Simulation summary

Calculations on the etch step (*O)2(*S)SiF + HCl(g) → (*O)(*S)SiClF + *OH (HCl breaking the Si-O back bond; S in place of one of the site's O neighbours) on OH-terminated α-cristobalite SiO2(101) (4.9 single silanols/nm²) (periodic surface cell, 1.63 nm² in area) with r2SCAN+rVV10 (remark: this method missed its lab check on barriers) yield a ΔE‡ relative to the adsorbed state of 1.46 eV, a ΔETS (relative to the separated reactants) of 1.13 eV and a reverse barrier of 0.36 eV.
Calculations on wurtzite GaN with 16.7% Sc on the cation sublattice (ε = -1% (biaxial), (0001) film, Ga40Sc8N48 SQS supercell, collective wurtzite-to-wurtzite inversion via the layered-hexagonal geometry) with r2SCAN+rVV10 yield an average volume per cation in the transition-state structure of 22.51 Å^3, an axial ratio c/a of the saddle-point configuration of 1.583 and a calculated bandgap energy (at the transition state) of 2.59 eV.
With optB88-vdW//rev-vdW-DF2, we obtain for the reaction NiCp2(g) + 2/3 Si3H8(g) → NiSi2(s) + 2 CpH(g) + 5/3 H2(g) (remark: this method missed its lab check, putting depositions too far uphill) a ΔE_elec of reaction of -2.17 eV, a thermodynamic driving force as ΔG of reaction at 200 °C, each gas at 1 bar of -3.12 eV, a thermodynamic driving force as ΔG of reaction at 300 °C, each gas at 1 bar of -3.32 eV and a thermodynamic driving force as ΔG of reaction at 400 °C, each gas at 1 bar of -3.52 eV.
With PBEsol on r2SCAN+rVV10 geometries, we obtain for perovskite-phase CaTiO3 with 2 lanthanum substituted for calcium and 1 calcium vacancy for every 8 formula units (lowest arrangement found, stress-free, space group Pmm2, pseudocubic axes a ≤ b ≤ c) (remark: this method missed its lab check) an ε∞,aa of 5.99, an optical dielectric constant along the b axis of 6.24 and a high-frequency dielectric constant along c of 5.82.
With PBEsol, we obtain for an adsorbed Cu monomer on N-modified Ru(0001) (¼ ML N) (remark: the added element's arrangement is assumed) an adatom–Ru bond length (shortest) at the most stable site of 2.51 Å, a vertical distance above the outermost atom of the clean surface, at the minimum-energy site of 0.98 Å, a Bader charge in the ground-state adsorption site of 0.18 e and a magnitude of the adatom's Hirshfeld magnetic moment (spin only) at the lowest-energy site of 0.00 μ_B.
Calculations on H2F3⁻-induced splitting of Si(OH)2F-OSi(OH)3 (SiO2 model cluster) at its Si–O bond under aqueous conditions (3 additional explicit H₂O, etchant at 1 mol L⁻¹, associative reaction path) with ωB97M-V/SMD//B3LYP-D4 (remark: this method missed its lab check) yield a gas-phase electronic component of the free-energy barrier at 25 °C of 3.4 kJ mol⁻¹, an implicit solvation contribution to the free energy barrier at 25 °C of 18.5 kJ mol⁻¹, a ZPE correction to the activation free energy at 25 °C of 0.7 kJ mol⁻¹, a finite-temperature enthalpy correction to the Gibbs free energy barrier (without ZPVE) at 25 °C of 0.2 kJ mol⁻¹ and a contribution of the entropy of activation to ΔG‡ at 25 °C (−TΔS‡) of -1.3 kJ mol⁻¹.
Calculations on a C atom (bonded to H, C and S; C-C 1.39 Å, C-S 1.70 Å) of intact adsorbed thiophene on bare alpha-Al2O3 (0001) (adsorption density 0.73 nm⁻²) with HSE06 ΔSCF on r2SCAN+rVV10 geometries (remark: its lab check passed, but had no case like this) yield a C 1s binding energy (referenced to the vacuum level of the adsorbate-free surface, calibrated to one measured line) of 291.09 eV.
Calculations on an O vacancy in amorphous In-Ga oxide (In:Ga = 1:2) (mean over samples) with HISS (remark: a learned potential made the glass; not checked against measurements) yield an EC − ε(+2/0) with each charge state at its lowest-energy site of 0.13 eV.
Calculations on the gas-phase reaction YCl3(CO) → YCl3 + CO with PBE0-D3(BJ) yield an Y-L bond length in the reactant (L = leaving ligand, bound through C) of 2.606 Å, a total Wiberg-Mayer bond order to the leaving ligand of 0.38, a relaxed bond stiffness (inverse compliance) of the bond being cleaved of 48 N/m, an atoms-in-molecules (AIM) charge on the leaving ligand in the reactant of 0.03 e and a vertical bond dissociation energy, electronic energy only of 65 kJ mol⁻¹.
Calculations on CH3 adlayer on the Ni-terminated δ-Ni2Si(100) surface (lattice parameters b < a < c) (slab area 1.05 × 10⁻¹⁴ cm² per cell) with r2SCAN+rVV10//rev-vdW-DF2 (remark: not checked against measurements; the surface itself rearranges; at best metastable in rev-vdW-DF2; may be far too high, as forms that rebuild the surface were set aside) yield an average adsorption energy per adsorbate at a coverage of 12.4 nm⁻² (negative if bound) of -1.19 eV.
Calculations on a Zn atom (bonded to 4 O at 1.91 to 2.11 Å) in amorphous InGaZnO4 (cooled at 270 K/ps) (defect-free, quenched sample 5) with r2SCAN with semicore states (remark: such values missed their lab check; a learned potential made the glass) yield a ⁶⁷Zn quadrupolar coupling constant C_Q of 24.3 MHz.
Calculations on an N atom (bonded to 2 H and C, and to Al of the surface) of intact adsorbed tBuNH2 on bare NiAl(110) (coverage 1.08 per nm²) with r2SCAN+rVV10 yield a nitrogen–hydrogen bond length of 1.02 Å, a nitrogen–carbon bond length of 1.51 Å, an adsorbate–surface N–Al bond length of 2.10 Å and a height above the topmost non-hydrogen atom of the adsorbate-free surface of 2.3 Å.
With CCSD(T)//ωB97X-D3(BJ), we obtain for the gas-phase dissociative ionization e⁻ + MoSCl3 → MoSCl2 + Cl⁺ + 2 e⁻ (remark: not checked against measurements; some of this molecule's thresholds have a large triples correction) a thermodynamic energy threshold E_thr at 0 K of 16.26 eV.
With r2SCAN+rVV10, we obtain for a neutral Mg atom on Ga's site in H-covered GaN(0001) (H on three top atoms in four, 1.05 nm² cell) (remark: this method missed its lab check; includes a rearrangement of the surface; other bonds change too; the polar slab has an unscreened field) a segregation energy from the fifth atomic layer to the top atomic layer (a covered site) (negative if favourable) of -0.74 eV.
With r2SCAN on r2SCAN+rVV10 geometries, we obtain for the V_O–La_Hf defect associate at the (011) wall between head-to-tail 90° domains in polar Pca2₁ HfO2 (a twin that exchanges b and c, by the operation (a,c,b), charge +1, defect at (0.5, 0, 0.5) and (0.25, -0.25, 0.75) of the non-polar parent's cell, 3-fold O site, one defect per 74 Å² of wall) (remark: not checked against measurements; the periodic cell distorts the wall's potential step; the wall slides freely from some places; uncorrected for its images' field, which can attract the wall) an energy of attraction between the defect and the domain wall (negative if they repel) of 0.855 eV.
With harmonic transition-state theory on r2SCAN+rVV10//rev-vdW-DF2, we obtain for H atom transfer from adsorbed CH2CHC to the Al-terminated Al3Ti(110) surface, leaving CHCHC* (remark: the same calculation in rev-vdW-DF2 missed its lab check on barriers) a lg(k_fwd/s⁻¹) at 200 °C of 0.7, a lg(k_fwd/s⁻¹) at 300 °C of 3.0, a lg(k_fwd/s⁻¹) at 400 °C of 4.6 and a base-10 logarithm of the per-site reverse rate constant in s⁻¹ at 300 °C and unit coverages of 3.6.
With PBEsol, we obtain for P21/c HfO2 with 12.5% of the cations replaced by Lu and 12.5% by Nb (zero stress, one Hf24Lu4Nb4O64 special quasirandom structure (SQS)) (remark: not checked against measurements) a total energy relative to the ferroelectric orthorhombic phase (Pca21) of -47.8 meV per formula unit.
With RPBE//rev-vdW-DF2, we obtain for NH2 adsorbed on Rh(111) with a precoverage of 6.0 NH nm⁻² (slab area 1.01 × 10⁻¹⁴ cm² per cell) (remark: the same calculation in rev-vdW-DF2 missed its lab check on clean surfaces) an E_form using NH3 gas and H2 gas as references of 0.59 eV and a ΔE_ads relative to the clean surface (positive = weaker adsorption) of 0.51 eV.
Calculations on the Mg-F complex formed by replacing two Cu atoms with one Mg and one F in cubic copper (Cu) in Fm-3m, no. 225 (cell with 108 lattice sites, actual separation 4.25 Å, nominal site separation 4.37 Å, 2 mutual host neighbours) with r2SCAN (remark: this method missed its lab check on indium's pairs in Cu and Ag) yield a binding energy Eb (positive values indicate an attractive interaction) of 0.009 eV.
With r2SCAN+rVV10 on r2SCAN geometries, we obtain for indium interstitial in amorphous Si4O5N2 (defect charge +1, ensemble average over cells) (remark: not checked against measurements; a learned potential made the glass) a diffusion barrier for 10 Å of travel starting at the global-minimum site of 2.14 eV.
With r2SCAN, we obtain for the 14 non-hydroxyl O atoms (those within 4 Å of the defect) at interstitial H (charge +1; as a hydroxyl; nearest metals In at 2.7 Å, In at 2.7 Å, Ga at 2.8 Å, In at 2.8 Å and In at 2.9 Å) in amorphous In-Ga-O with In:Ga = 1:1 (remark: not checked against measurements; a learned potential made the glass; includes a lasting rearrangement of the glass; without the cell's charged background, about 0.2 eV higher per unit of positive charge) a mean O 1s binding energy shift in the initial-state approximation, relative to the same atoms without the defect of 0.11 eV.
Calculations on Zn-doped tetragonal (P42/nmc) ZrO2 with Zn on 6.25% of cation sites and compensating vacancies on 3.12% of O sites (zero stress, one Zr30Zn2O62 special quasirandom structure (SQS)) with r2SCAN+rVV10 (remark: not checked against measurements) yield a pseudocubic lattice parameter, shortest axis of 5.080 Å, a median of the three pseudocubic lattice parameters of 5.086 Å and a longest pseudocubic lattice constant of 5.174 Å.
With PBE0-D3(BJ)//ωB97X-D3(BJ), we obtain for the gas-phase dissociative ionization e⁻ + FeCpH → FeCp + H⁺ + 2 e⁻ (remark: not checked against measurements; a ground state's spin is unsure) a thermodynamic energy threshold E_thr at 0 K of 16.65 eV.
With r2SCAN+rVV10, we obtain for a Cl atom (bonded to Cl; accepting an H bond from N) of intact adsorbed Cl2 on amorphous Si3N4 slab terminated by NH2 (4.3 nm⁻²) and NH (4.3 nm⁻²) (adsorption density 0.86 nm⁻²) (remark: one small patch, and a learned potential made the glass; the surface is metastable, as it has a lower form) a d(Cl–Cl) of 2.27 Å, a H···A hydrogen-bond length (accepted from N) of 2.34 Å and a height above the topmost non-hydrogen atom of the adsorbate-free surface of 0.9 Å.
Calculations on the reaction Mo(MeCp)(CO)2(NO) → O* + C8H7MoNO2* (Mo(MeCp)(CO)2(NO) = dicarbonyl(methylcyclopentadienyl)(nitrosyl)molybdenum) at a full inhibitor layer of acetylacetone (enol) (bound by Hacac → C5H7O2* + ½ H2; 3.3 per nm²), less one molecule per cell, on clean molybdenum (110) surface (1.54 nm² of surface per supercell) with r2SCAN+rVV10 (remark: not checked against measurements; a spectator ligand has slipped on or left its metal; from a constrained structure, not a true saddle) yield a saddle-point energy relative to the isolated reactants of -0.94 eV and a ΔETS = ETS(with inhibitor) − ETS(without inhibitor), best site on each surface of 5.84 eV.
With DD-PBE0, we obtain for an O vacancy in amorphous In-Zn oxide (In:Zn = 2:1) (Fermi level at the conduction band minimum, against ½O2) (remark: a learned potential made the glass; not checked against measurements) a std. dev. over samples of the combined lowest formation energy and long-range migration barrier, charge +2 of 0.17 eV.
With HISS, we obtain for H interstitial near the amorphous Al2O3/amorphous In3GaZn2O8 interface (within amorphous Al2O3, 0.2 Å off interface 2, attached to 1 O in charge state q = +1, to 1 Ga in charge state q = -1, electron chemical potential at the VBM of a-In3GaZn2O8, H2 molecules as reference) (remark: one site in one model; the H stays a proton, with its electrons on the stack's own atoms; not checked against measurements) a defect formation energy in charge state 0 of 1.50 eV.
With r2SCAN, we obtain for amorphous In-Ga-O (In:Ga = 2:1) (remark: a learned potential made the glass; sensitive to soft modes) an ionic part of the static dielectric constant of 11.0.
Calculations on the reaction Ru(PhEt)(Et-chd) → Ru(PhEt)* + Et-chd* (Ru(PhEt)(Et-chd) = (1-ethyl-1,4-cyclohexadiene)(ethylbenzene)ruthenium) at a full inhibitor layer of bis(dimethylamino)dimethylsilane (bound by SiMe2(NMe2)2 → SiC4H12N* + C2H6N*; 1.1 per nm²) on bare TiN(100) (1.78 nm² cell) with optB88-vdW//r2SCAN+rVV10 (remark: not checked against measurements; a spectator ligand has slipped on or left its metal; a structure isn't fully relaxed; from a constrained structure, not a true saddle) yield a saddle-point energy relative to the isolated reactants of 1.66 eV and a ΔETS = ETS(with inhibitor) − ETS(without inhibitor), best site on each surface of 1.68 eV.
With r2SCAN+rVV10, we obtain for polar orthorhombic (Pca21) Hf0.5Zr0.5O2 with Ge on 6.25% of the cation sites (in-plane cell vectors of the polar phase's (001) plane scaled by -2% biaxial strain, own orientation of lowest energy, one special quasi-random Hf15Zr15Ge2O64 cell) (remark: not checked against measurements) a pseudocubic lattice parameter, shortest axis of 4.917 Å, a median of the three pseudocubic lattice parameters of 5.172 Å and a longest pseudocubic lattice constant of 5.287 Å.
Calculations on Be in place of Al at the 180° domain wall on (21-30) in wurtzite AlN (an IDB* with a kink every 2½ cells, whose step moves those kinks, charge -1, one defect per 82 Å² of wall) with r2SCAN+rVV10 (remark: not checked against measurements; uncorrected for its images' field, which can attract the wall) yield an energy of attraction between the defect and the domain wall (negative if they repel) of 0.155 eV and an energy difference between the two domains (absolute value) of 0.000 eV.
Calculations on an unsupported 4-cation-layer slab model of the (01-12) surface of α-Ga2O3 (corundum, R-3c) (indices defined for lattice constants 5.0, 5.0, 13.4 Å, nothing adsorbed) with r2SCAN+rVV10 (remark: not checked against measurements) yield a cation-plane spacing d(1–2), numbered from the outermost plane, mean of top and bottom of 1.347 Å and a cation-plane spacing d(2–3), numbered from the outermost plane, mean of top and bottom of 2.233 Å.